DFT results

* orthorhombic Rb2SnAs2 in #72, fixed Cs2SnAs2 cell: r²SCAN mean distance to the nearest neighbour 3.100 Å, mean distance from the Rb site to its 10 nearest neighbours 3.942 Å
* orthorhombic HfGeO4 in #31, fixed HfTiO4 cell: PBEsol mean distance to the nearest neighbour 1.856 Å, mean distance from the Ge site to its 5 nearest neighbours 1.883 Å
* NbMoSe2Te2, freestanding sheet, -3% in-plane biaxial strain: PBEsol mean distance to the nearest neighbour 2.614 Å, height between the outermost atoms 4.004 Å, shortest distance from Se to its first shell of neighbours 2.525 Å, longest distance from Se to its first shell of neighbours 2.640 Å
* orthorhombic ZrVH3 in #63, fixed ZrCoH3 cell: PBEsol mean distance to the nearest neighbour 1.791 Å, mean distance from the V site to its 4 nearest neighbours 1.746 Å
* NiCo2Se4 in Fd-3m, -3% biaxial strain in the (001) plane, other dimensions held: PBEsol mean distance to the nearest neighbour 2.230 Å, shortest distance from Ni to its first shell of neighbours 2.202 Å, longest distance from Ni to its first shell of neighbours 2.202 Å
* NiAs-type CrSb, under biaxial strain of +3.6% in the (10-10) plane, other dimensions fixed: PBEsol mean distance to the nearest neighbour 2.743 Å, shortest distance from Cr to its first shell of neighbours 2.743 Å, longest distance from Cr to its first shell of neighbours 2.968 Å
* monoclinic Ag3CuNi2Sn2 in #6, +2.25% [100]/[010] shear strain: PBEsol mean distance to the nearest neighbour 2.669 Å, shortest distance from Cu to its first shell of neighbours 2.631 Å, longest distance from Cu to its first shell of neighbours 3.017 Å
* orthorhombic Ta5TiC6 in #65, +1.5% strain along [100], no Poisson relaxation: PBEsol mean distance to the nearest neighbour 2.191 Å
* rhombohedral YNiO3 in #167, fixed LaNiO3 cell: PBEsol mean distance to the nearest neighbour 2.012 Å, mean distance from the Y site to its 9 nearest neighbours 2.548 Å
* trigonal Mg3Sb2 in #164, fixed Mg3Bi2 cell: r²SCAN mean distance to the nearest neighbour 2.934 Å, mean distance from the Sb site to its 7 nearest neighbours 3.024 Å
* trigonal AgBiSe2 in #156, fixed AuBiSe2 cell: PBE+D3(BJ) mean distance to the nearest neighbour 2.605 Å, mean distance from the Ag site to its 3 nearest neighbours 2.532 Å
* hexagonal MgCd4O5 in #186, +2.4% [11-20]/[0001] shear strain: PBEsol mean distance to the nearest neighbour 2.123 Å, shortest distance from O to its first shell of neighbours 1.957 Å, longest distance from O to its first shell of neighbours 2.207 Å
* AuGaO2 in P63/mmc, on the lattice of AgGaO2: PBE mean distance to the nearest neighbour 2.049 Å, mean distance from the Au site to its 2 nearest neighbours 2.118 Å
* cubic K2PtH6 in #225, under biaxial strain of +2.4% in the (110) plane, other dimensions fixed: PBE mean distance to the nearest neighbour 1.935 Å, shortest distance from K to its first shell of neighbours 2.925 Å, longest distance from K to its first shell of neighbours 2.989 Å
* In4NPAs2 in Cm, +2% biaxial strain in the (001) plane, other dimensions held: PBE mean distance to the nearest neighbour 2.437 Å, shortest distance from In to its first shell of neighbours 2.222 Å, longest distance from In to its first shell of neighbours 2.772 Å
* GeSe, freestanding sheet: PBE mean distance to the nearest neighbour 2.513 Å, height between the outermost atoms 2.702 Å, lattice constant a 4.046 Å, mean distance from the Ge site to its 5 nearest neighbours 2.796 Å